Computed values

Ti10PtSb5 [I422] by r2SCAN → states at Fermi level with spin-orbit coupling 0.63 per eV per atom
Cs2PtHg [P-3m1] by r2SCAN → states at Fermi level with spin-orbit coupling 0.27 per eV per atom
PuMgNi2As2 [P-3m1] by r2SCAN → states at Fermi level with spin-orbit coupling 0.80 per eV per atom
La5Au2Si2 [Cmce] by r2SCAN → states at Fermi level with spin-orbit coupling 0.88 per eV per atom
IrSnBi [F-43m] by r2SCAN → states at Fermi level with spin-orbit coupling 0.44 per eV per atom
La4BiTe2Se [P2/m] by r2SCAN+rVV10 → states at Fermi level with spin-orbit coupling 0.52 per eV per atom
Y2HfZrP4 [P2/m] by r2SCAN → states at Fermi level with spin-orbit coupling 0.38 per eV per atom, cohesive energy with spin-orbit coupling 5.83 eV/atom
TiTa2W5 [I4/mmm] by r2SCAN → states at Fermi level with spin-orbit coupling 0.85 per eV per atom, cohesive energy with spin-orbit coupling 7.26 eV/atom
LaBiIn2Se4 [P2/m] by r2SCAN+rVV10 → states at Fermi level with spin-orbit coupling 0.02 per eV per atom
double perovskite Ba2YReO6 by r2SCAN → states at Fermi level with spin-orbit coupling 0.35 per eV per atom
Sc3Zr3CuTe2 [P-62m] by r2SCAN → states at Fermi level with spin-orbit coupling 0.62 per eV per atom
ZrAuSb2 [Amm2] by r2SCAN → states at Fermi level with spin-orbit coupling 0.58 per eV per atom